compound; space group; system; method; remark; result
orthorhombic Hg2MgSSe2; Cmc21; -; SG4; -; "calculated widest band gap in the vicinity of the Fermi level 0.357 eV; calculated electronic gap between occupied and empty levels 0.357 eV"
chalcopyrite-type CuN2P; -; B_P center, 1-in-8 replacement; SOGGA11; -; "calculated widest band gap in the vicinity of the Fermi level 1.704 eV; calculated electronic gap between occupied and empty levels 0.000 eV"
rhombohedral MgCd2Zn4Te7 (magnesium cadmium zinc telluride); R3m; neutral Mg_Zn center (site 1 of 4), 42 atoms per supercell; DFT-PBEsol; -; "calculated widest band gap in the vicinity of the Fermi level 0.898 eV; calculated electronic gap between occupied and empty levels 0.898 eV"
monoclinic Ag2PRbS2Se2; C2; -; DD-r²SCANH; -; "calculated widest band gap in the vicinity of the Fermi level 2.281 eV; calculated electronic gap between occupied and empty levels 2.281 eV"
rhombohedral In6ReSe7 (indium rhenium selenide); R3; dopants close together; HISS; -; "calculated widest band gap in the vicinity of the Fermi level 1.671 eV; calculated electronic gap between occupied and empty levels 1.671 eV; net spin magnetic moment per cell 4 Bohr magnetons; highest spin magnetic moment among all atomic sites 1.185 Bohr magnetons"
triclinic CaCrO7P2; P-1; -; hybrid DFT (HSE06); not the ground state; "calculated widest band gap in the vicinity of the Fermi level 4.149 eV; calculated electronic gap between occupied and empty levels 4.149 eV; highest spin magnetic moment among all atomic sites 3.316 Bohr magnetons"
Mg2Zn2S3Te; P3m1; -; PBE0; -; "calculated widest band gap in the vicinity of the Fermi level 1.794 eV; calculated electronic gap between occupied and empty levels 1.794 eV"
tetragonal AgBGeO4; I-4; Si_B center, 1-in-4 replacement; hybrid DFT (HSE06); -; "calculated widest band gap in the vicinity of the Fermi level 3.153 eV; calculated electronic gap between occupied and empty levels 0.000 eV"
monoclinic Li2NiO3 (lithium nickel oxide); C2/m; Pt_Ni center, 1-in-8 replacement; RS-DDH; -; "calculated widest band gap in the vicinity of the Fermi level 2.378 eV; calculated electronic gap between occupied and empty levels 2.378 eV"
Cd4SeTe3; Pc; -; hybrid DFT (HSE06); -; "calculated widest band gap in the vicinity of the Fermi level 1.304 eV; calculated electronic gap between occupied and empty levels 1.304 eV"
monoclinic Hg3Zn2Te5 (mercury zinc telluride); Cm; neutral V_Te center (site 1 of 5), 30 atoms per supercell; r²SCAN0; -; "calculated widest band gap in the vicinity of the Fermi level 1.515 eV; calculated electronic gap between occupied and empty levels 1.515 eV"
monoclinic O8Si3Zn2; C2/m; neutral Si_i center, 39 atoms per supercell; hybrid DFT (HSE06); -; "calculated widest band gap in the vicinity of the Fermi level 2.806 eV; calculated electronic gap between occupied and empty levels 2.806 eV"